Calculated properties

r2SCAN run on H_O in a-InLaO (In:La = 5:1), mean over sites (remark: a learned potential made the glass; not checked against measurements) finished: reaction energy of H₂ gas with the vacancy to fill it, per H atom, charge 0 empty and +1 filled, Fermi level at the conduction band edge (CBM), negative if favorable = -0.45 eV, reaction energy of H₂ gas with the vacancy to fill it, per H atom, charge +2 empty and +1 filled, Fermi level at the conduction band edge (CBM), negative if favorable = -0.09 eV
r2SCAN run on H_O in a-InAlO (In:Al = 2:1), mean over sites (remark: a learned potential made the glass; not checked against measurements) finished: reaction energy of H₂ gas with the vacancy to fill it, per H atom, charge 0 empty and +1 filled, Fermi level at the conduction band edge (CBM), negative if favorable = -0.49 eV, reaction energy of H₂ gas with the vacancy to fill it, per H atom, charge +2 empty and +1 filled, Fermi level at the conduction band edge (CBM), negative if favorable = -0.04 eV
HSE06 run on an O vacancy holding two H in amorphous In-Ga-Zn oxide (In:Ga:Zn = 1:1:2), mean over sites (remark: a learned potential made the glass; not checked against measurements) finished: reaction energy of H₂ gas with the vacancy to fill it, per H atom, charge +2 empty and 0 filled, Fermi level at the conduction band edge (CBM), negative if favorable = -0.14 eV
DD-PBE0 run on H_O in a-InWO (In:W = 5:1), mean over sites (remark: a learned potential made the glass; not checked against measurements) finished: reaction energy of H₂ gas with the vacancy to fill it, per H atom, charge 0 empty and +1 filled, Fermi level at the conduction band edge (CBM), negative if favorable = 0.00 eV